joint attack of aqueous HF and H3O⁺ on cluster-modeled low-k organosilicate (Si(OSiH3)2(CH3)-OSiH3) with Si-O bond rupture, 3 extra explicit H2O, [preassociated etchant] = 1 M, direct route, no adduct
functional: ωB97M-V/SMD//B3LYP-D4
remark: this method missed its lab check
electronic energy of the pre-reaction complex with respect to the separated reactants: -31.6 kJ/mol
electronic energy of the transition state relative to the separated reactants (Si-F forms, Si-O breaks and 3 H transfers): 9.2 kJ/mol
ΔEel(separated reactants → product complex): -51.9 kJ/mol

Hf7 P4 (space group C2/m, #12)
functional: rev-vdW-DF2
remark: not checked against measurements
E_f (from solid Hf and black phosphorus): -1.09 eV per atom

bare Mo(110) versus α-cristobalite SiO2(101) with 4.9 Cl per nm², initial uptake of Mo(CO)6 with no inhibitor, under 10 Pa of precursor
functional: transition-state theory on optB88-vdW//r2SCAN+rVV10 (no better than guessing on published processes)
remark: r2SCAN+rVV10 missed its lab check on sticking probabilities; first steps on ideal surfaces, not a film's selectivity; this approach missed its lab check on selectivity; uptake on Mo(110) may be too high
log10 of the uptake rate on Mo(110) over that on chlorinated cristobalite (150 °C): 14.1
log10 of the uptake rate on Mo(110) over that on chlorinated cristobalite (250 °C): 12.0
log10 of the uptake rate on Mo(110) over that on chlorinated cristobalite (350 °C): 10.5

the aqueous cleavage of the Zr-O bond of Zr(OH)3-OSi(OH)3 (a cluster model of a silicate of Zr) by OH⁻, 3 further explicit waters, etchant at 1 mol/L, hydrolysis
functional: r2SCAN-D4/SMD//B3LYP-D4
remark: this method missed its lab check; includes the metal's uptake of water; the metal may hold too few waters; forms with a further bridge, which can be much lower, were left out
G(reactant complex) − G(separated reactants) at 25 °C: -76.7 kJ/mol
activation free energy ΔG‡ for breaking the Zr-O bond at 25 °C (referenced to infinitely separated reactants): -37.5 kJ/mol
ΔGPC relative to isolated reactants (T = 25 °C): -59.0 kJ/mol

free pair of neutral germanium and lead atoms, different orbitals for different spins, lowest state found
functional: scalar-relativistic PBE0
remark: unlike r2SCAN's
number of excess majority-spin electrons at a distance of 0.4 Å: 2
number of excess majority-spin electrons at a distance of 0.45 Å: 2

clean (10-10)-oriented slab of wurtzite ZnO, reaction ZnCl2* + PEt3(g) → ZnCl2(PEt3)* at a top Zn atom (originally bonded to 3 O), 1.34 nm² supercell
functional: RPBE//r2SCAN+rVV10
remark: not checked against measurements; a state may be metastable
energy change on ligand uptake: -0.43 eV

the reaction CH3CCH3* → CH3CCH2* + H* on Si-terminated tetragonal WSi2(112)
functional: rev-vdW-DF2
C-H bond length in the transition state (breaking bond): 1.44 Å
absolute value of the transition-state imaginary frequency, frozen slab: 1018 cm-1
transition-state net Bader charge of the adsorbate: -0.83 e
ZPE difference between transition state and initial state: -0.17 eV

H2O2 on hydroxylated α-Al2O3(0001) with 15.3 bridging OH per nm², undissociated, 0.73 molecules/nm²
functional: r2SCAN+rVV10
adsorbate net charge from Bader analysis: -0.04 e
vacuum level shift upon adsorption: 0.15 eV

the reaction C2* → 2 C* on Al/Ir-terminated IrAl(110)
functional: harmonic transition-state theory on optB88-vdW//rev-vdW-DF2
remark: the same calculation in rev-vdW-DF2 missed its lab check on barriers; the surface itself rearranges; only an estimate, as no saddle converged
log10 of the forward rate constant in s⁻¹ at 200 °C: -10.9
log10 of the forward rate constant in s⁻¹ at 300 °C: -6.7
log10 of the forward rate constant in s⁻¹ at 400 °C: -3.7
300 °C reverse rate constant per site at unit coverages, log10(k/s⁻¹): 4.8

zinc blende GaN with As on 8.33% of the anion sites, Ga48N44As4 supercell, zero stress
functional: GGA-PBEsol
remark: not checked against measurements
lattice parameter a: 4.589 Å

InGaZnO4 in the amorphous phase, O atom (neighbours Ga at 1.90 Å (which has 3 O), Ga at 1.94 Å (4 O), Zn at 2.12 Å (3 O), In at 2.27 Å (6 O); 2.58 Å from the defect) at an O vacancy holding two H (charge 0; as two H on metals; the missing O was bonded to 2 Ga and 1 Zn; nearest metals Ga at 1.7 Å, Ga at 1.9 Å, Zn at 2.0 Å, Zn at 3.8 Å and In at 3.9 Å)
functional: LAK ΔSCF on r2SCAN geometries
remark: not checked against measurements; a learned potential made the glass
O 1s core-level shift (CLS) from the mean O binding energy in the pristine film: 0.65 eV

wurtzite AlN with B replacing Al at the 180° domain wall on (10-10), IDB* (zigzag), biaxial (0001) strain of +2%, defect charge state 0, areal density on the wall 1/(93 Å²)
functional: r2SCAN+rVV10
remark: not checked against measurements
Eb to the domain wall (positive if attractive): 0.091 eV
absolute energy difference between the two domains: 0.000 eV